Calculations on Br2CdF2Rb2 (space group I4/mmm, No. 139) (on the lattice of Rb2CdF2Cl2) with rev-vdW-DF2 yield a calculated band gap of 3.17 eV.
With SG4, we obtain for AlAuBa2 (space group P3m1, No. 156) (remark: doubtful: it includes the strain energy of another functional's geometry) an energy of formation of -0.27 eV per atom.
Experimentally, LiInTe2 (tetragonal, I-42d) has a band gap of 1.5 eV (direct). Calculations on LiInTe2 (space group P-3m1) with LDA (remark: doubtful: the gap is so narrow that the bands may be crossed or inverted) yield a calculated band gap of 0.06 eV.
Calculations on Ca4La3YZn4 (space group Cm) with SevenNet-0 (machine-learned potential) yield a transverse speed of sound in a polycrystal of 1.671 km/s and an elastic Debye temperature of 180.0 K.
Calculations on Al2AsB2P3 (space group Pm, No. 6) with r2SCAN-L yield a volume of 16.3 Å³ per atom.
With AM05, we obtain for B2 AuMg (space group Pm-3m, No. 221) (+0.75% biaxial strain in the (001) plane) a density of states within about 0.2 eV of the Fermi level of 0.284 states/eV per atom and a mean Fermi velocity of 13.37 10⁵ m/s.
With B3LYP+SOC, we obtain for HgMgSe2 (space group P-4m2, No. 115) a calculated band gap of 1.52 eV.
Calculations on stannite-type Cu2GeHgS4 (+1.12% shear strain between [001] and [110]) with PBEsol yield an energy relative to the unstrained cell of 0.295 meV/atom and a shear stress of 0.433 GPa.
With PBEsol, we obtain for AsCu2PPt2S4 (space group Cm, No. 8) (at 12 GPa) a density of states within about 0.2 eV of the Fermi level of 0.049 states/eV per atom.
Calculations on B5N4P (space group I-4, No. 82) (+2.4% uniaxial strain along [001]) with r²SCAN (remark: without LO-TO splitting) yield a top optical phonon of 1059 cm⁻¹.
Calculations on Al5AsP4 (space group I-4m2, No. 119) with SCAN yield a calculated band gap of 1.82 eV.
With PBEsol, we obtain for Ca2OSnSr (space group P4/mmm, No. 123) an elastic constant C44 of 43.67 GPa, a Poisson's ratio (Hill average) of 0.184, a longitudinal speed of sound in a polycrystal of 5.166 km/s, a transverse speed of sound in a polycrystal of 3.215 km/s and an elastic Debye temperature of 368.9 K.
With PBEsol, we obtain for Cu4HfZn (space group F-43m, No. 216) a Poisson's ratio (Hill average) of 0.302, a longitudinal speed of sound in a polycrystal of 4.912 km/s, a transverse speed of sound in a polycrystal of 2.616 km/s and an elastic Debye temperature of 368.2 K.
With r²SCAN, we obtain for Pb3Si4Ge (space group Pm) a volume of 27.3 Å³ per atom.
Calculations on AuInTe2 (space group R3m, No. 160) with r2SCAN-L (remark: doubtful: it includes the strain energy of another functional's geometry) yield an energy of formation of -0.24 eV per atom.
Calculations on Al2BP3 (space group I-4m2, No. 119) with HSE06 yield a calculated smallest direct gap of 1.894 eV.
Calculations on Cd2MgO5Zn2 (space group R3m, No. 160) with PBEsol yield a bulk modulus of 118 GPa.
With PBEsol, we obtain for PdSc2Zn (space group P4/mmm, No. 123) a density of states within about 0.4 eV of the Fermi level of 0.728 states/eV per atom and a highest zone-centre vibration of the computed cell of 253.5 cm⁻¹.
Calculations on BeCdGeO2S2 (space group C2, No. 5) with r²SCAN yield a mean electronic relative permittivity of 4.791 and a long-wavelength refractive index (mean over directions) of 2.189.
Calculations on Rb2SnCd2Te4 (space group C2/m) (on the lattice of Rb2SnZn2Te4) with HSE06 yield a calculated smallest direct gap of 1.675 eV.
Calculations on CsInSe2 (space group C2/c, No. 15) with PET-OMAD-S (machine-learned potential) yield a volume of 36.4 Å³ per atom.
With PET-OMAD-S (machine-learned potential), we obtain for BaCaMg (space group P4/nmm, No. 129) a volume of 39.5 Å³ per atom.
Calculations on SrCaZn2Cl8 (space group I-4) with PBEsol yield a mean electron mass of 0.40 electron masses.
With LDA, we obtain for Cl6Mo (space group P-31m, No. 162) (at 1.5 GPa) (remark: without LO-TO splitting) a top optical phonon of 408 cm⁻¹.